V_O defect in the interface region of a-ZrO2 on a-SiO2, d = 4.0 Å from interface 2 into a-ZrO2, local coordination 3 × Zr; HSE06 (remark: one site in one model; a nearby site is lower; a lower state of another sort isn't counted; a lower structure may be missing; this method missed its lab check); thermodynamic transition level ε(+2/+1) relative to the valence band maximum of amorphous ZrO2: 2.99 eV; trap depth below the conduction band of amorphous ZrO2, +2/+1 transition: 2.07 eV; thermodynamic transition level ε(+2/+1) relative to the valence band maximum of amorphous SiO2: 3.52 eV; trap depth below the conduction band of amorphous SiO2, +2/+1 transition: 3.96 eV
oxygen interstitial near the heterointerface of an amorphous ZrO2 film on amorphous Al2O3, inside the amorphous Al2O3 film, 0.9 Å off interface 1, +2 state bonded to 2 aluminum and 1 zirconium, -2 state bonded to 3 aluminum; TASK (remark: one site in one model; a metastable level in HSE06; the defect moves or rebonds away from this site; not converged with the cell's size; the same calculation in HSE06 missed its lab check); thermodynamic transition level ε(+2/+1) relative to the valence band maximum of amorphous ZrO2: 0.72 eV; thermodynamic transition level ε(+1/0) relative to the valence band maximum of amorphous ZrO2: 0.32 eV